Q: What does r²SCAN+U give for Li4Mn3Ti2O10 (P-1)?
A: The heat of formation is -2.53 eV/atom.

Task: estimate the r2SCAN result for Zn15PtO16 (Cm).
Answer: B0 138 GPa